Calculated properties

At the PBEsol on rescaled r²SCAN geometries level, a free-standing 0.78 nm diameter [110] nanowire of Al3Sc [Pm-3m] (16 atoms per repeat, as Al12Sc4) (remark: this method missed its lab check on elements' work functions) shows a work function of 3.81 eV.